r²SCAN+rVV10 gives a (001) slab of triclinic Cs2Cu3Au3S4 (P-1, triclinic) a surface energy per unit area of 0.3 J/m2.
HSE06 predicts that monoclinic Ca2LuSbO6 (P21/c, monoclinic) has a calculated electronic band gap of 5.7 eV.
r²SCAN+rVV10 gives monoclinic YAlS3 (C2/c, monoclinic) a crystallographic density D_x of 3.15 g/cc, a signed distance to the hull of all other phases (positive above) of 29 meV/atom and an E_coh of 5.29 eV atom⁻¹.
r²SCAN gives a (111) slab of A15 Mo3Ga a surface energy per unit area of 3.1 J/m2.
r²SCAN+rVV10 predicts that monoclinic Ag12Cd5HfSn5TcTe12Se12 (C2, monoclinic) has a K_0 of 43 GPa.
the study of doping limits (r²SCAN, against HSE06's band edges) gives rhombohedral Mg2AuO2Cl (R-3m, rhombohedral) a p-type Fermi level limit above E_v of -0.96 eV and an n-type doping limit below the conduction band minimum of 1.75 eV.
r²SCAN+rVV10 gives the (0001) surface of Pr2CI2 (P-3m1) (remark: 4f levels left out) an E_vac − E_VBM of 5.7 eV.
HSE06 predicts that L21 Ru2NbAl has a calculated electronic band gap of 0.2 eV.
r²SCAN predicts that monoclinic CuAu5Tl3As4P2 (P21/m, monoclinic) has a calculated electronic band gap of 0.0 eV.
HSE06 predicts that tetragonal Mg2RhAgSb2 (P-42m, tetragonal) has a calculated electronic band gap of 0.0 eV.
r²SCAN+DMFT at 600 K with a fixed double counting predicts that bcc iron (double counting: fixed, kelvin: 600) has a proportion of states on the magnetic ions at the poorer edge of the DMFT band gap, defined as 0 if the gap is absent or set by a broad band of 0.00 %.
r²SCAN+rVV10 gives a (01-12) slab of rhombohedral BaAlC (R-3m, rhombohedral) an E_vac − E_F of 2.8 eV.
r²SCAN predicts that a (11-20) slab of trigonal CuAsTe (P-3m1, trigonal) (slab: large) has an adsorption energy E_ads of H at the r2SCAN level of -0.18 eV.
HSE06 gives In15B2As15S62F2 (P1) a calculated electronic band gap of 2.5 eV.
the study of a defect (r²SCAN+rVV10, against HSE06's band edges) gives interstitial H in K3BiTe3 (P213) a mid-gap defect formation energy in the most favourable chemical-potential limit of 1.50 eV and a H⁺ interstitial formation energy at the valence band edge of 0.43 eV.
r²SCAN gives monoclinic Mg4MnTaN6 (C2/m, monoclinic) a formation energy per atom of -1.0 eV atom⁻¹.
HSE06 predicts that tetragonal AcNbO4 (I41/a, tetragonal) has a calculated electronic band gap of 6.0 eV.
r²SCAN gives orthorhombic Hf3Mo2Si4 (P212121, orthorhombic) a mean atomic volume of 16 Å³ per atom.
rev-vdW-DF2 gives trigonal Ac6GeTe5 (P-3m1, trigonal) a mean atomic volume of 37 Å³ per atom.
r²SCAN predicts that Ti5AlSn3 (Pnma) has a formation energy per atom of -0.4 eV atom⁻¹.
r²SCAN gives cubic YNi7O12 (Im-3, cubic) a mean atomic volume of 9 Å³ per atom.
r²SCAN predicts that tetragonal Tl2ReO6 (P42/mnm, tetragonal) has a mean atomic volume of 13 Å³ per atom.
the study of adsorption in HSE06 (starting from r²SCAN's structures) gives a (100) slab of triclinic MnGa3O6 (P-1, triclinic) (slab: large) an energy of adsorption of OH from the Heyd–Scuseria–Ernzerhof (HSE06) functional of 1.50 eV.
r²SCAN+D4 gives a (001) slab of monoclinic GaGe2Si15Te2 (C2/m, monoclinic) a surface energy per unit area of 0.1 J/m2.
r²SCAN predicts that cubic Mo26Au (Im-3m, cubic) has a mean atomic volume of 16 Å³ per atom.
r²SCAN+rVV10 predicts that monoclinic Ni2IrPt2Cu9Ga2 (P2/m, monoclinic) has a K_0 of 198 GPa.
r²SCAN gives tetragonal Re2Au4Al2Si (I4/mmm, tetragonal) a crystallographic density D_x of 14.93 g/cc, a signed distance to the hull of all other phases (positive above) of 124 meV/atom, an E_coh of 4.70 eV atom⁻¹ and a density of states at the Fermi level of 0.45 per eV per atom.
r²SCAN predicts that tetragonal Hf2Ge (I4/mcm, tetragonal) has a total magnetic moment per atom of 0.0 Bohr magnetons per atom.
DD-RSH-CAM with spin-orbit coupling predicts that Rb4Sr2ZrNbO7N (P1) has a calculated electronic band gap of 5.6 eV.
r²SCAN+D4 gives a (102) slab of orthorhombic BiCdO2Br (Amm2, orthorhombic) a surface energy per unit area of 0.6 J/m2.
r²SCAN+rVV10 gives trigonal zinc(II) selenide (P3, trigonal) a mean specific surface energy of the Wulff polyhedron of 0.51 J/m2, a flatness of the equilibrium crystal habit of 1 and a formation energy ΔE_f for a 5 nm crystallite of -0.696 eV atom⁻¹. Experimentally, ZnSe (F-43m) has a surface energy of 0.6 J/m² ((110) face, fracture energy, fracture experiments).
GGA-PBEsol gives hexagonal Zr3Os3SiP2 (P-62m, hexagonal) a mean atomic volume of 15 Å³ per atom.